First-principles data

When the (11-20) surface plane of rhombohedral Cd3 S3 Te1 Zn1 [R3m, rhombohedral] (4.1 Å slab) is calculated with PBEsol, the VBM depth below vacuum is 5.30 eV. We ran PBEsol on tetragonal Ba1 Cu1 Si1 [P4/nmm, tetragonal] and found that its electronic density of states near the Fermi level (within about 0.4 eV) is 0.560 states/eV per atom. We ran PBEsol on the Sb(Se) defect (next to 2 Mg and 2 Zn) in monoclinic Mg3 S4 Se2 Zn3 [Cm, monoclinic] (substituted fraction x = 1/6) (remark: doubtful) and found that its calculated largest energy gap near the Fermi level is 0.806 eV. We ran LDA on orthorhombic Ge3 O4 [Pbam, orthorhombic] (remark: doubtful: it includes the strain energy of another functional's geometry) and found that its E_form is -1.56 eV/atom. We ran r2SCAN+SOC on the (010) surface of In2Al2AsSb3 [P1] (6.6 Å film) (remark: doubtful: it includes the strain energy of another functional's geometry) and found that its E_surf is 0.57 J/m^2. When the V(Cu)^{0} defect in monoclinic Cu1 In1 Pd4 [C2/m, monoclinic] (36-atom supercell, referenced to the pure elements) is calculated with PET-MAD-S 1.6 (machine-learned potential), the ΔEf is 1.17 eV. We ran r2SCAN on the (11-20) surface of Sr2Au2PAs [P-6m2] (11.0 Å film) and found that its E_surf is 0.84 J/m^2. When orthorhombic Co2 Fe1 Hf6 N6 [Fmmm, orthorhombic] is calculated with PET-OMat-S (machine-learned potential), the V/N is 11.7 Å^3/atom. When SrMg5Se5S [Cm] is calculated with LDA (remark: doubtful: it includes the strain energy of another functional's geometry), the alloy formation enthalpy from the C2/m parent compounds SrMg5Se6 and SrMg5S6 is 5.494 meV atom⁻¹. When orthorhombic Ba1 Ca1 S3 Zn1 [Cmcm, orthorhombic] is calculated with WC, the calculated largest energy gap near the Fermi level is 2.040 eV and the calculated gap between the highest occupied and lowest unoccupied levels is 2.040 eV. We ran HSE06 on the Pd(Cu) defect in chalcopyrite CuBSe2 (10% Pd-doped) (remark: doubtful) and found that its calculated largest energy gap near the Fermi level is 1.027 eV. When a slab cut parallel to the (101) plane of Ga4 Sc1 Ta2 (about 13 Å thick, orientation given in the ordered crystal's axes, with indium in place of the outermost gallium) is calculated with r2SCAN, the WF is 4.56 eV. When Fe3Co3Ni [I4mm] is calculated with EAM (force field), the G_VRH is 47.30 GPa, the E_VRH is 128.1 GPa, the elastic stiffness coefficient c11 is 246.5 GPa, the elastic stiffness coefficient c12 is 56.52 GPa, the elastic stiffness coefficient c13 is 137.7 GPa and the elastic stiffness coefficient c33 is 157.0 GPa. We ran optB88-vdW on the (110) surface plane of tetragonal Ag1 Ca1 La1 Y1 [P4mm, tetragonal] (7.7 Å slab) and found that its electronic density of states near the Fermi level (within about 0.2 eV) is 1.213 states/eV per atom. When the (11-20) surface plane of rhombohedral Al2 Co3 Cu2 [R3m, rhombohedral] (5.2 Å slab) is calculated with r2SCAN, the electronic density of states near the Fermi level (within about 0.2 eV) is 0.536 states/eV per atom, the degree of spin polarisation around EF is -29.99 % and the largest local magnetic moment (spin contribution) is 2.091 μ_B. When the Os(Fe) defect in trigonal Fe1 O6 Ru1 Sr1 [P312, trigonal] (substituted fraction x = 1/6) is calculated with OFR2 (remark: doubtful: the moment doesn't fit the electron count, so bands are partly filled on this k-mesh), the calculated gap between the highest occupied and lowest unoccupied levels is 0.000 eV.